Simulation summary

Calculations on the reaction Ir(CH2CHCH2)(CO)2* → Ir(CO)2* + CH2CHCH2* on Al/Ir-terminated IrAl(110) with r²SCAN+rVV10//rev-vdW-DF2 (remark: this method puts whole depositions too far uphill) yield a surface reaction energy ΔE, each adsorbate in its own cell of -0.08 eV.
With optB88-vdW//rev-vdW-DF2, we obtain for CC(C)O(a) → CCO(a) + C(a) on the ruthenium (101̄5) surface (remark: not checked against measurements) a surface reaction energy ΔE, each adsorbate in its own cell of -0.60 eV.